Computed values

DFT-PBEsol run on C segregant at the Σ3 (111)[1-10] STGB in bcc Mo, solute concentration at the boundary of 1 atom/0.69 nm² (remark: the same calculation in r2SCAN missed its lab check) finished: segregation energy from an interstitial site in bulk Mo (negative if bound) (most stable site) = -2.40 eV